Computed values

GeSe2S (P3_221, #154) by r2SCAN → V/N 35 Å3/atom
Al2Ge3N4 (Pca2_1, #29) by r2SCAN → mass per unit volume 4.55 g cm⁻³, E_compound − E_competing phases 101 meV per atom, cohesive energy 4.91 eV atom⁻¹